Formula; Space group; System; Theory; Remark; Length of the most stretched Ta–Al bond at 15% tensile strain [Å]; Length of the most stretched Ta–Al bond at 17.5% tensile strain [Å]; Length of the most stretched Ta–Al bond at 20% tensile strain [Å]; Length of the most stretched Ta–Al bond at 22.5% tensile strain [Å]; Length of the most stretched Ta–Al bond at 25% tensile strain [Å]; Length of the most stretched Ta–Al bond at 27.5% tensile strain [Å]
tantalum trialuminide; #139; D022 structure, uniaxial tension along [001] at a constant hydrostatic tension of 2 GPa, all other stress components relaxed, stress and strain measured from the hydrostatic state; r2SCAN; past the first instability in r2SCAN; 3.105; 3.146; 3.187; 3.229; 3.272; 3.315